Calculated properties

Compound	Symmetry	Case	Functional	Remark	Result
Al2O3 on cation-terminated In0.5Ga0.5As(001)	-	O atom (bonded to 4 Al at 1.88 to 1.97 Å; 2.6 Å into the amorphous Al2O3 from the interface) in a stack	PBEsol ΔSCF on HSE06 geometries	atoms' shifts narrowly missed their lab check; one small model of the interface; the alloy is an ordered stand-in	ΔE$_B$(O 1s) referenced to the average line position inside the a-Al$_2$O$_3$ layer -0.28 eV; initial-state O 1s CLS (vs. a-Al$_2$O$_3$ interior average) 0.12 eV; final-state contribution to the O 1s core-level shift relative to the mean line inside the amorphous Al$_2$O$_3$ -0.40 eV
gas-phase reaction RuCl3 + SiH4 → RuHCl2 + SiH3Cl	-	-	PBE0-D3(BJ)	not checked against measurements; the reactants first form a complex; oxidative addition wasn't searched	apparent enthalpy barrier of the single step at 298 K, relative to infinitely separated reactants -27.4 kJ/mol; ΔS$_{act}$ at 298 K, 1 bar (one step, reactants at infinite separation) -142 J/(mol K)
Al(acac)* → Al* + acac* on the Mo(111) surface	-	acac: acetylacetonate	RPBE//rev-vdW-DF2	this method puts whole depositions too far uphill	surface reaction energy ΔE, each adsorbate in its own cell -0.07 eV
surface reaction Al(CH$_3$CH(CH$_2$)CH$_3$)2I(ads) → Al(CH$_3$CH(CH$_2$)CH$_3$)I(ads) + CH$_3$CH(CH$_2$)CH$_3$(ads) on Al$_3$Ti(110) with Al termination	-	-	rev-vdW-DF2	this method missed its lab check; no saddle, as the path falls straight to the products; the top lies below the separated reactants or products	proposed-path barrier height above the adsorbed initial state -0.08 eV; maximum energy along the proposed reaction path, relative to the gas-phase reactant -1.56 eV
4H-carborundum	P6$_3$mc	N–N defect pair (N$_{\mathrm{i}}$–N$_{\mathrm{C}}$), 4H polytype, charge 0, Cs symmetry, local vibrational mode: the 2nd highest of 5	r2SCAN	-	vibrational frequency in the harmonic approximation 1076 cm-1; harmonic vibrational wavenumber after double ¹⁴N → ¹⁵N substitution of the defect's two N atoms 1049 cm-1
ordered In$_{0.75}$Al$_{0.25}$As	P$\bar{4}$3m	Cr atom occupying an In lattice site (Cr$_{\mathrm{In}}$), an ordered alloy	r²SCAN+rVV10	-	shortest Cr–As separation, defect charge +1 2.43 Å; chromium displacement from the lattice site in the +1 charge state 0.02 Å; shortest Cr–As separation, defect charge 0 2.47 Å; chromium displacement from the lattice site in the 0 charge state 0.08 Å; shortest Cr–As separation, defect charge -1 2.50 Å; chromium displacement from the lattice site in the -1 charge state 0.02 Å
the gas-phase dissociative electron attachment e⁻ + TaCl5(PH3) → TaCl4(PH3)⁻ + Cl	-	-	B2GP-PLYP-D3(BJ)//ωB97X-D3(BJ)	not checked against measurements	reaction threshold energy from thermochemistry at 0 K 1.92 eV
CH2C(OH)CHCO adsorbed on Pt(111)	-	-	optB88-vdW//rev-vdW-DF2	the same calculation in rev-vdW-DF2 missed its lab check	energy of adsorption (negative = exothermic) -2.82 eV; formation energy relative to CH$_4$(g), H$_2$O(g) and H$_2$(g) 4.09 eV
a-InGaZnO$_4$ model prepared by cooling at 3 K/ps	-	O atom (bonded to 2 In and 2 Zn at 1.93 to 2.34 Å), defect-free, quenched sample 1	HSE06 on r²SCAN geometries	such values missed their lab check; a learned potential made the glass	NQCC C_Q for ¹⁷O 2.39 MHz
a Ge dangling bond (backed by two Si and one Ge) near the interface of SiO2 on relaxed Si0.75Ge0.25(001)	-	1.4 Å into the Si0.75Ge0.25 from interface 1, total charge 0, reaction: Ge• + H2 → Ge-H + H	HISS + transition-state theory with a kT/h prefactor	one path at one site in one model; the released atom ends up bonded, not free; an end point may not be fully relaxed; the same calculation in HSE06 missed its lab check	log10(k$_{rev}$/s⁻¹) with zero-point energy correction at 125 °C 3.6; log10(k$_{rev}$/s⁻¹) with zero-point energy correction at 400 °C 7.6
solid C8H22Cl2N2Si3 (SMILES C[Si](C)(C)N1CCN([Si](C)(C)C)[Si]1(Cl)Cl)	-	molecular crystal, space group Pbcn, 4 formula units per primitive cell	PBE0-D4//rev-vdW-DF2	the same calculation in rev-vdW-DF2 missed its lab check on differences between like compounds	electronic sublimation energy (no vibrational corrections) 98.1 kJ/mol; sublimation enthalpy at 298 K, estimated as the static lattice energy magnitude minus 2RT 93.2 kJ/mol; dispersion component (D4) of the static energy of sublimation 107.7 kJ/mol
Cu substituting for Ru at the Σ7 (321)[-111] symmetric tilt grain boundary in CsCl-type RuAl	-	substituting on the most compressed Ru site, one solute atom per 1.00 nm²	r2SCAN	not checked against measurements	segregation energy from substitutional solution in the RuAl bulk (negative when the solute is bound) -0.57 eV